* hexagonal Ag₂O (#164), (0001) in-plane biaxial strain of +1.5%: LDA (VWN) N(E) within ~0.2 eV of E_F 0.594 states/eV per atom, mean carrier speed at the Fermi energy 3.983 10⁵ m/s
* Al3SbAs2 (P3m1), -4.5% biaxial strain in the (0001) plane: MACE-MPA-0 (machine-learned potential) minimum optical phonon frequency ω_min at the Γ point (imaginary modes negative) 55.78 cm-1
* As₂S₃, 2D sheet: PBEsol unit cell dimension a 4.153 angstrom, length of lattice vector b 11.38 angstrom, average nearest-neighbor distance 2.267 angstrom, height difference Δz between the highest and lowest atoms 2.673 angstrom
* ordered Hf₀.₅Zr₀.₅Se₂ (#115): PET-MAD-S 1.6 (machine-learned potential) average volume per atom 24.2 Å^3/atom
* rock-salt CSi (#225): PBE elastic stiffness constant C44 292.4 GPa, VRH Poisson's ratio 0.170, polycrystalline P-wave velocity 11.24 km/s, isotropic aggregate V_S 7.085 km/s, Debye temperature (elastic) 1140 K [experiment: CSi (3C, F-43m): Debye temperature 1200 K (quoted as acoustic-phonon Debye temperature, approximate); CSi (phase not stated): longitudinal speed of sound 11.99 km/s (ceramic, armour-grade tile, density 3.152 g/cm3, ultrasonic), transverse speed of sound 7.57 km/s (typical polycrystalline ceramic, density 3.16 g/cm3); CSi (α, wurtzite, P63mc): Poisson's ratio 0.16]
* LaTiSi2 (Pmn21), +1% biaxial strain in the (001) plane, other dimensions held: PBE average nearest-neighbor distance 2.651 angstrom, shortest La–neighbor distance in the first coordination shell 2.990 angstrom, largest La–ligand distance in the first coordination shell 3.222 angstrom
* face-centered cubic Ru: PBEsol N(E) within ~0.2 eV of E_F 1.055 states/eV per atom, mean carrier speed at the Fermi energy 6.903 10⁵ m/s, G_Hill 206.8 GPa, Young's modulus (Voigt–Reuss–Hill average) 515.4 GPa, elastic stiffness constant C11 520.8 GPa, elastic stiffness constant C12 247.0 GPa [experiment: Ru (P63/mmc): shear modulus 172.7 GPa, Young's modulus 414 GPa (static)]
* Ge₇Si₄Sn₃ (#160), R3m ordering, 14% unlike pairs: PBEsol E_f 0.08 eV/atom
* BiVO4 (P-4m2): WC N(E) within ~0.2 eV of E_F 0.328 states/eV per atom
* LiInO2 (I41/amd), +1.2% biaxial strain in the (001) plane: WC calculated minimum direct band gap 2.247 eV
* CoHfO3 (R3c): PBE average volume per atom 11.5 Å^3/atom
* Ge₄SiSn₂Zr (#8), Cm ordering, 0% unlike pairs: PET-OMAD-S (machine-learned potential) average volume per atom 24.6 Å^3/atom